DFT results

Calculations on gaseous Co(EtCp)(OH) (name: (ethylcyclopentadienyl)(hydroxo)cobalt) with PBE0-D3(BJ)//ωB97X-D3(BJ) (remark: the doublet is spin-contaminated, so the true gap may differ much) yield a ΔE_elec (doublet − quartet) of 0.56 eV.